DFT results

## BN [F-43m], interstitial B, charge +2, spin 1/2, about C3v symmetry, nucleus: B with 4 N at 1.47 to 1.71 Å and 1 B at 1.72 Å, 1.72 Å from the atom with the most spin, mean of 3 alike
HSE results
remark: this charge is never the stable one
¹¹B quadrupolar coupling constant CQ: -2.58 MHz
η: 0.64
N↑ − N↓ in the atom's Voronoi cell: 0.022 electrons
PAW-sphere s spin population of the atom: -0.001 electrons
l = 1 component of the spin population in the atom's PAW sphere: 0.006 electrons